Calculated properties

- Ta-Mn compound Ta₄Mn [I4/m]: GGA-PBEsol V/N 16.2 Å3/atom
- niobium cobalt boride NbCoB₂ [Pnma], Zn_{Co} defect, 1 of 8 replaced: r²SCAN length of lattice vector a 5.976 Å, lattice parameter b 3.135 Å, lattice parameter c 8.174 Å, ⟨d⟩ from the doped site to its 5 NNs 2.153 Å, relative change in volume per atom 0.933 %